Computed values

With DD-r2SCAN, we obtain for substitutional W on the Al site (W_Al) in alpha-aluminum oxide (R-3c) (μ_tot(q = -2) = 1 μB, μ_tot(q = -3) = 0 μB) (remark: one charge is never the lowest (negative U); a lower state was found) a mass-weighted displacement ΔQ between the charge states (-2/-3) of 4.70 amu^½ Å and a largest displacement of an atom between the charge states (-2/-3) of 0.64 Å.